Calculated properties

- Cu(100) with adsorbed HF and no other surface species or termination layer, coverage 0.99 × 10¹⁴ cm⁻², molecular state: r²SCAN+rVV10 length of the shortest adsorbate-to-surface F-Cu bond 2.55 Å, largest adsorption-induced change in F-H bond length 0.017 Å
- atomic F adsorbed on bare Cu2O(111), coverage 0.81 per nm²: r²SCAN+rVV10 (remark: the gap nearly closes, so it's sensitive to the cell and method; distant slab atoms move, so it may depend on the cell's size; the surface is metastable, as it has a lower form) length of the shortest adsorbate-to-surface F-Cu bond 1.79 Å